MgSc2B6 (space group P6/mmm), (10-10) surface, 9.3 Å film
functional: WC
average DOS within approximately ±0.2 eV of the Fermi level: 0.247 states/eV per atom